1. Hg2SiTe4 (space group I-42m), (101) surface, 11.1 Å film: r²SCAN+rVV10+SOC electron affinity 4.02 eV
2. Cd2 Mg2 S3 Se1 (space group Cm, monoclinic), (010) surface, 10.3 Å thick film: DFT-r2SCAN ionization potential 6.30 eV